| Crystal | Symmetry | Case | observed | Method | Remark | Result |
|---|---|---|---|---|---|---|
| KRbSr2Bi2 | P4mm | - | - | HSE06 | - | highest zone-centre vibration of the computed cell 145.5 cm⁻¹; energy of mixing from RbSrBi and KSrBi in the P4/nmm structure 1.134 meV/atom |
| Cd6Se2TeS3 | P1 | - | - | HSE06 | - | theoretical smallest direct gap 1.647 eV |
| MoTa3Nb2C3 | P3m1 | - | - | r²SCAN | - | resistivity from phonons at 300 K (in the basal plane) 20.86 μΩ cm; resistivity from phonons at 300 K (along c) 16.62 μΩ cm; electron-phonon coupling constant λ 0.209; electrons' mean free path at 300 K 12.66 nm |
| Rb2AuCl | Fm-3m | - | - | PET-OMat-S (machine-learned potential) | without LO-TO splitting | highest zone-center phonon 71 cm⁻¹ |
| CaIr2SiGe | I4mm | (100) biaxial strain, ε = -1% | - | HSE06 | - | density of states within about 0.2 eV of the Fermi level 0.211 states/eV per atom; energy relative to the unstrained cell 3.062 meV/atom; mean in-plane stress, positive in tension -2.897 GPa |
| In2CoNiSb2 | R3m | (10-10) biaxial strain, ε = +0.5% | - | HSE06 | - | density of states within about 0.2 eV of the Fermi level 0.227 states/eV per atom; energy relative to the unstrained cell 0.466 meV/atom; mean in-plane stress, positive in tension 0.701 GPa |
| InAlN2 | P3m1 | (11-20) biaxial strain, ε = -1% | Al0.5In0.5N (alloy, wurtzite, P63mc): optical gap = 2.56 eV (film, sputtered on sapphire, degenerate n-type 10^20-10^21 cm-3, Burstein-Moss shifted) | evGW0@r2SCAN | - | theoretical band gap 2.2 eV |
| Cs2TeI4 | I4/mmm | - | - | r2SCAN+D4 | - | electron effective mass 0.56 electron masses |
| Lu3SnC | Pm-3m | - | - | LDA | - | theoretical band gap 0.0 eV |
| Fe5S4 | I4/m | - | - | PET-OMat-S (machine-learned potential) | doubtful: it relaxed to a cell whose proportions differ from the given one's by over 8% | elastic constant C44 51.64 GPa; highest zone-centre vibration of the computed cell 403.0 cm⁻¹; Poisson's ratio (Hill average) -0.294; longitudinal speed of sound in a polycrystal 3.534 km/s; transverse speed of sound in a polycrystal 2.768 km/s; elastic Debye temperature 372.1 K |
| NiAs-type ScTe | P63/mmc | +1% uniaxial strain along [1-100] | - | HISS | - | theoretical band gap 0.0 eV |
| Zn3Y6Al2In | Immm | - | - | PET-OMat-S (machine-learned potential) | - | lowest optical phonon at the zone centre (negative if imaginary) 50.44 cm⁻¹ |
| HfNbTiN3 | P312 | - | - | HSE06 | - | theoretical band gap 0.0 eV |
| CaLa2Zn3 | P4/mmm | - | - | HISS | without LO-TO splitting | highest zone-center phonon 164 cm⁻¹ |
| Mg4Te3Se | P63mc | - | - | PET-OMat-S (machine-learned potential) | - | energy of mixing from MgTe and MgSe in the P63mc structure 7.651 meV/atom |
| ZrHf3C4 | Pmmm | on the lattice of ZrNb3C4 | - | optB88-vdW | - | theoretical band gap 0.0 eV |
| Fe5MoGe2 | P-4m2 | - | - | PET-OMat-S (machine-learned potential) | doubtful: the cell and its end members may not have kept one structure | energy of mixing from Fe3Ge and Mo3Ge in the Pm-3n structure 92.36 meV/atom |
| GeMo2SiSb2 | P-4m2 | - | - | PBEsol | - | theoretical band gap 0.0 eV |
| Zr2S | P63/mmc | - | - | LDA | - | density of states within about 0.2 eV of the Fermi level 0.429 states/eV per atom |
| CdMnCr4Se8 | F-43m | - | - | PBEsol | without LO-TO splitting | highest zone-center phonon 294 cm⁻¹ |
| Sc2InGaO6 | P-3m1 | uniaxial strain ε = -1% along [0001] | - | PBEsol | - | energy relative to the unstrained cell 0.958 meV/atom; uniaxial stress, positive in tension -2.352 GPa |
| MgY2SiN4 | I-42m | - | - | r²SCAN | - | electron effective mass 0.31 electron masses |
| VTaP2 | P-3m1 | - | - | PET-OMat-S (machine-learned potential) | - | elastic constant C44 203.6 GPa; Poisson's ratio (Hill average) 0.226; longitudinal speed of sound in a polycrystal 6.095 km/s; transverse speed of sound in a polycrystal 3.627 km/s; elastic Debye temperature 488.9 K |
| VCo2Zn | P4/mmm | +3% shear, axes [110] and [001] | - | LDA | - | density of states within about 0.2 eV of the Fermi level 1.240 states/eV per atom; mean Fermi velocity 1.608 10⁵ m/s |